When orthorhombic Pb₂SeS₃ in Pmc2₁ is calculated with HSE06, the strong-absorption onset (α = 10 μm⁻¹) is 1.726 eV, the reflectance at 589 nm is 35.49 %, the refractive index at a wavelength of 589 nm is 3.770, the extinction coefficient k at 589 nm is 0.789, the refractive index at a wavelength of 193 nm is 1.456 and the extinction coefficient k at 193 nm is 2.118.

We ran r2SCAN on trigonal Na₂TeF₆ in P312 and found that its strong-absorption onset (α = 10 μm⁻¹) is 4.277 eV, its reflectance at 589 nm is 5.928 %, its refractive index at a wavelength of 589 nm is 1.644, its extinction coefficient k at 589 nm is 0.000, its refractive index at a wavelength of 193 nm is 1.142 and its extinction coefficient k at 193 nm is 0.006.

When monoclinic SeOCl₂ in P2₁/m (at 2 GPa) is calculated with rev-vdW-DF2, the strong-absorption onset (α = 10 μm⁻¹) is 2.902 eV, the reflectance at 589 nm is 22.40 %, the refractive index at a wavelength of 589 nm is 2.797, the extinction coefficient k at 589 nm is 0.000, the refractive index at a wavelength of 193 nm is 1.489 and the extinction coefficient k at 193 nm is 0.508.

We ran GW (G0W0 from HSE06) on tetragonal LiBSe₂ in I-42d and found that its strong-absorption onset (α = 10 μm⁻¹) is 5.071 eV, its reflectance at 589 nm is 17.35 %, its refractive index at a wavelength of 589 nm is 2.428, its extinction coefficient k at 589 nm is 0.000, its refractive index at a wavelength of 193 nm is 3.067 and its extinction coefficient k at 193 nm is 1.574.

We ran r2SCAN on defect chalcopyrite MnGa₂Se₄ (uniaxial strain ∥ [001]: +1%) and found that its strong-absorption onset (α = 10 μm⁻¹) is 2.871 eV, its reflectance at 589 nm is 24.23 %, its refractive index at a wavelength of 589 nm is 2.936, its extinction coefficient k at 589 nm is 0.076, its refractive index at a wavelength of 193 nm is 2.140 and its extinction coefficient k at 193 nm is 1.836.

When cubic VInF₃ in Pm-3m is calculated with HSE06, the strong-absorption onset (α = 10 μm⁻¹) is 4.862 eV, the reflectance at 589 nm is 9.862 %, the refractive index at a wavelength of 589 nm is 1.916, the extinction coefficient k at 589 nm is 0.000, the refractive index at a wavelength of 193 nm is 1.983 and the extinction coefficient k at 193 nm is 1.229.

When K5H4F in R-3m is calculated with r2SCAN, the strong-absorption onset (α = 10 μm⁻¹) is 4.171 eV, the reflectance at 589 nm is 5.693 %, the refractive index at a wavelength of 589 nm is 1.627, the extinction coefficient k at 589 nm is 0.000, the refractive index at a wavelength of 193 nm is 1.064 and the extinction coefficient k at 193 nm is 0.975.

When monoclinic Li₂Ge₂S₃ in C2/m is calculated with r2SCAN, the strong-absorption onset (α = 10 μm⁻¹) is 1.960 eV, the reflectance at 589 nm is 36.99 %, the refractive index at a wavelength of 589 nm is 3.933, the extinction coefficient k at 589 nm is 0.797, the refractive index at a wavelength of 193 nm is 1.666 and the extinction coefficient k at 193 nm is 1.663.

When Tl4CdHgSi2S8 in P-42m is calculated with MVS, the strong-absorption onset (α = 10 μm⁻¹) is 2.484 eV, the reflectance at 589 nm is 25.33 %, the refractive index at a wavelength of 589 nm is 3.026, the refractive index at a wavelength of 193 nm is 1.931 and the extinction coefficient k at 193 nm is 1.907.

When orthorhombic LiAg₂Cl₃ in Cmcm is calculated with HSE06, the strong-absorption onset (α = 10 μm⁻¹) is 4.952 eV, the reflectance at 589 nm is 10.47 %, the refractive index at a wavelength of 589 nm is 1.957, the extinction coefficient k at 589 nm is 0.000, the refractive index at a wavelength of 193 nm is 2.198 and the extinction coefficient k at 193 nm is 0.837.

When orthorhombic InWN₃ in Pmc2₁ (+3% biaxial strain parallel to (001), zero out-of-plane strain) is calculated with HSE06, the strong-absorption onset (α = 10 μm⁻¹) is 2.411 eV, the reflectance at 589 nm is 35.64 %, the refractive index at a wavelength of 589 nm is 3.949, the extinction coefficient k at 589 nm is 0.231, the refractive index at a wavelength of 193 nm is 2.112 and the extinction coefficient k at 193 nm is 1.924.

When Bi2S3 in P21/m is calculated with PBEsol, the strong-absorption onset (α = 10 μm⁻¹) is 1.804 eV, the reflectance at 589 nm is 45.08 %, the refractive index at a wavelength of 589 nm is 4.945, the extinction coefficient k at 589 nm is 0.823, the refractive index at a wavelength of 193 nm is 1.003 and the extinction coefficient k at 193 nm is 1.606.